{"compound": "InGaZnO₄ (amorphous, low density, 5.53 g/cm³)", "system": "Ga atom (bonded to 4 O; 3.26 Å from the defect) at an O vacancy (charge +2; the missing O was bonded to 1 In and 3 Zn; nearest metals Zn at 2.1 Å, In at 2.2 Å, Zn at 2.7 Å, Zn at 2.8 Å and Ga at 3.3 Å)", "method": "HSE06 on r2SCAN geometries", "remark": "such values missed their lab check; a learned potential made the glass", "quadrupole interaction constant C_Q of the ⁷¹Ga nucleus [MHz]": -8.1}